Computed values

Within r2SCAN+U, Sr2CrTiO6 (space group Fm-3m) is found to have a shear elastic modulus of 118 GPa and an elastic modulus (E) of 293 GPa.
Within r2SCAN+rVV10, Pd2SnRuTe6 (space group P21/c) is found to have a density ρ of 8.22 g/cm3, an energy relative to competing phases of 71 meV per atom, an E_coh of 3.72 eV atom⁻¹ and a density of states at the Fermi level of 0.37 per eV per atom.
Within r2SCAN, V4O5 (space group I4/m) is found to have a formation energy of -2.5 eV atom⁻¹.
V2SF4 (space group P4/nmm) was studied in r2SCAN+U, where its maximal altermagnetic spin-splitting energy equals 0.04 eV, its average AM spin splitting equals 0.006 eV and its energy of the lowest non-altermagnetic order relative to the lowest altermagnetic order equals 0.0 meV per magnetic atom.
CoMo3Te4 (space group P-1) was studied in r2SCAN+rVV10, where its shear elastic modulus equals 27 GPa and its elastic modulus (E) equals 68 GPa.
Within r2SCAN, ZrTi3TaN5 (space group R3m) is found to have a density ρ of 7.91 g/cm3, an energy relative to competing phases of 46 meV per atom, an E_coh of 6.95 eV atom⁻¹ and a density of states at the Fermi level of 0.32 per eV per atom.
Cs6Pb3SnTe (space group P63mc) was studied in r2SCAN+rVV10, where its average volume per atom equals 51 Å³ per atom.
Within HSE06, YB3O6 (space group P-1) (remark: relaxed again into space group Ibam) is found to have a bulk modulus K at the HSE06 level of 153 GPa, a shear modulus calculated with the HSE06 hybrid functional of 68 GPa and a modulus of elasticity (HSE06) of 179 GPa.
Within G0W0@r2SCAN, LiBO2 (space group Pca21) is found to have a minimum vertical band gap from one-shot GW with spin-orbit coupling of 11.89 eV and a calculated ΔE_g (direct minus fundamental, SOC-corrected G0W0) of 0.26 eV.
Ga2IrO6 (space group P321) was studied in r2SCAN, where its maximum atomic magnetic moment μ_max equals 1.04 Bohr magnetons, its net magnetization equals 0.00 T and its FM stabilisation energy against the most favourable competing order equals -88 meV per magnetic atom.
Within r2SCAN, MgSi2C2O (space group R3m) is found to have an average volume per atom of 10 Å³ per atom.
Within r2SCAN, a Co2Rh(101) slab (space group I4/mmm) is found to have a work function Φ of 4.4 eV.